Simulation summary

Crystal & Space group & Case & Functional & Remark & Result \\
\hline
IrPtBi₄ & P2/m & - & r2SCAN+rVV10 & - & density of states at the Fermi level with spin-orbit coupling 0.54 per eV per atom \\
Mg₂SnSiN₄ & I4̄2m & neutral missing Si atom, Si-rich growth conditions & DFT-r2SCAN & - & change in total magnetic moment 0.0 μB \\
HfZr₂NiRh₂Al₃ & Amm2 & (011)-oriented surface, Rh termination above Hf and, on the other side, Al termination above ZrNiAl, Al, Rh and Zr & DFT-r2SCAN & - & avg. surface energy γs 2.09 J m-2; mean tensile surface stress averaged over in-plane directions 0.6 N/m \\
Ba2PtSi & R3m & - & r2SCAN+rVV10 & - & density of states at the Fermi level with spin-orbit coupling 0.79 per eV per atom \\
alpha-P₃N₅ & C2/c & (201̄)-oriented surface, a half layer of P termination above P and N & DFT-r2SCAN & - & electron work function 6.49 eV \\
GaSbAs (As content 37.8%) & F4̄3m & random substitutional alloy & DFT-HSE06 & - & theoretical electronic band gap Eg with SOC included 0.66 eV; theoretical band gap bowing parameter 1.13 eV \\
Mg₂B & P3̄m1 & (101̄0)-oriented surface, 2 Mg termination above MgB & DFT-r2SCAN & - & electron work function 3.35 eV \\
Ta₃Si₂ & P4/mbm & (201)-oriented surface, Si termination above Ta & DFT-r2SCAN & - & electron work function 4.50 eV \\
IrSn2 & Fm-3m & - & DFT-r2SCAN & - & minimum Ir–Sn interatomic distance 2.76 Å \\
CdGa4As4S & R3m & S on As's site, site 3a at 0 0 0.05, in the growth that favours it most & r2SCAN with HSE06 band edges & - & formation energy (charge +1, Fermi level at VBM) -0.36 eV; formation energy (charge 0, Fermi level at VBM) 0.87 eV \\
La₂Pd₂Bi & P4/mbm & (110)-oriented surface, a half layer of Bi termination above La & r2SCAN+rVV10 & - & isotropic surface stress f (tensile positive) 0.9 N/m \\
type-I clathrate Si & - & (211)-oriented surface, a half layer of Si termination above a half layer of Si, a half layer of Si and Si & DFT-r2SCAN & - & change in distance of the outermost Si atoms from the slab midplane on relaxation 0.39 Å \\
ordered Mg₀.₅Zn₀.₅Te & P4̄m2 & missing Mg atom & r2SCAN+rVV10 with HSE06 band edges & further charges may be stable & ε(-1/-2) − Ev 1.12 eV; Ec − ε(-1/-2) 1.42 eV \\
Ag₂CdZn₃Ga₂S₈ & P1 & substitutional Li impurity at the Cd site, under the most favorable growth conditions for the defect & r2SCAN with HSE06 band edges & further charges may be stable & formation energy (charge +1, Fermi level at VBM) 1.22 eV; formation energy (charge 0, Fermi level at VBM) 0.95 eV; formation energy (charge -1, Fermi level at VBM) 1.35 eV \\
La₃Y₂Mg₃ & Immm & (011)-oriented surface, Mg termination above La and Y & DFT-r2SCAN & - & electron work function 3.17 eV \\
c-In₂O₃ & - & substitutional Mo impurity at the In site & DFT-HSE06 & - & ε(+3/+2) − Ev 1.62 eV; Ec − ε(+3/+2) 0.99 eV; ε(+2/+1) − Ev 2.31 eV; Ec − ε(+2/+1) 0.29 eV \\